Simulation summary

crystal & case & functional & remark & segregation energy relative to the equivalent site in bulk NiAl (negative if bound), most stable site [eV] \\
\hline
NiAl (CsCl-type) Σ9[1$\bar{1}$0](221) STGB with S on Al sites & boundary loaded with 1.35 solute atoms per nm² & RPBE & not checked against measurements; a lower structure may exist & -1.36 \\